Calculated properties

C on the Si sublattice at the Σ5 (310)[001] symmetric tilt GB of NiSi2 with the fluorite structure, Si-site substitution at the loosest site, GB area per solute 0.92 nm² | DFT (r2SCAN) (remark: not checked against measurements) | segregation energy from its most stable form, off the lattice sites beside an empty Si site, in bulk NiSi2 (negative if bound): -2.12 eV